compound & symmetry & system & functional & remark & result \\
\hline
cubic Mo (molybdenum) & Im3̄m & suspended (111)-oriented film, 1.18 nm in thickness,, 13 atomic layers thick, top surface covered by an ordered fluorine overlayer at 5.8 atoms nm⁻² & DFT (r2SCAN) & - & density of states at the Fermi level (per atom of the conductor) 0.620 states/(eV atom) \\
amorphous solid Mo₃₆Si₂₄O₄₀ & - & from a melt-quench simulation & DFT-PBEsol & its elements have begun to separate, so it may depend on the cell's size; a learned potential made the glass & density of states at the Fermi level 0.34 states/(eV atom) \\
Nb3Al & Pm-3n & free-standing 0.86 nm diameter [110] nanowire, 24 atoms per repeat, as Al6Nb18 & DFT (r2SCAN) & magnetic here, unlike the bulk, perhaps spuriously; functionals differ widely on its moments & density of states at the Fermi level 0.527 states/(eV atom) \\
cubic RuSi (ruthenium monosilicide) & Pm3̄m & suspended (110)-oriented film, 1.86 nm in thickness,, 9-layer slab & PBEsol on rescaled r²SCAN geometries & - & density of states at the Fermi level 0.267 states/(eV atom) \\
cubic Al₂Sc & Fd3̄m & suspended (111)-oriented film, 2.84 nm in thickness,, 25 atomic layers thick, Al surface and Sc subsurface layers on each side, 1.64 Å apart before relaxation & PBEsol on rescaled r²SCAN geometries & - & density of states at the Fermi level 0.564 states/(eV atom) \\
cubic PtAl & P2₁3 & suspended (100)-oriented film, 0.73 nm in thickness,, 6 atomic planes, top and bottom both Al/Pt-terminated, each 0.92 Å from the next Al/Pt layer inward as cut, ordered overlayer of 4.2 Cl adatoms per nm² on the upper surface & RPBE on rescaled r²SCAN geometries & - & density of states at the Fermi level (per atom of the conductor) 0.277 states/(eV atom) \\
tetragonal Ru₂Al₃ & I4/mmm & suspended (110)-oriented film, 1.31 nm in thickness,, 6-layer slab & RPBE on rescaled r²SCAN geometries & - & density of states at the Fermi level 0.564 states/(eV atom) \\
cubic Ni (nickel) & Fm3̄m & suspended (111)-oriented film, 1 nm in thickness,, 5-layer slab & DFT-PBEsol & - & density of states at the Fermi level 1.75 states/(eV atom) \\
NiSi & Pnma & free-standing 1.51 nm diameter [001] nanowire, 84 atoms per repeat, as Ni42Si42 & RPBE on rescaled r²SCAN geometries & partly reconstructed from the ideal cut & density of states at the Fermi level 0.407 states/(eV atom) \\
TiSi2 & Fddd & randomly placed Mo atoms on Ti sites, 2.9 per 100 lattice sites, or 9% of the Ti sites & r²SCAN on PBEsol geometries & - & density of states at the Fermi level 0.28 states/(eV atom) \\
NbAs & I41md & free-standing 0.69 nm thick (100) film, 4 atomic layers, with 2.4 N atoms/nm² adsorbed in an ordered layer on the top face & RPBE on rescaled r²SCAN geometries & functionals differ widely on its moments & density of states at the Fermi level (per atom of the conductor) 0.710 states/(eV atom) \\
cubic PtAl₂ (platinum dialuminide) & Fm3̄m & suspended (110)-oriented film, 0.21 nm in thickness,, 1-atom-thick layer & RPBE on rescaled r²SCAN geometries & - & density of states at the Fermi level 0.617 states/(eV atom) \\